Calculated properties

Compound	Symmetry	Method	Theoretical band gap [eV]
tetragonal CsCu4S3	P4/mmm	DFT (PBE)	0.00